formula & space group & case & functional & remark & result \\
\hline
In2Ga4Te3Se3 & Cm & - & MACE-MPA-0+D3(BJ) (machine-learned potential) & - & formation enthalpy -0.40 eV/atom \\
Pb3Sn3S4Se2 & P3m1 & neutral Pb-on-Se antisite (next to 6 Sn), 36-atom cell & DFT-HSE06 & - & maximum spin magnetic moment on a single atom 0.001 μB \\
Ba4IrCuZn2 & P-6m2 & (11-20) slab, 11.1 Å film & HSEsol & doubtful: it includes the strain energy of another functional's geometry & surface formation energy 0.53 J/m2 \\
SiO2 & C2/m & N substituting for O (site 2 of 8), 1 in 24 & SOGGA & - & total spin moment per cell 1 μB; maximum spin magnetic moment on a single atom 0.544 μB \\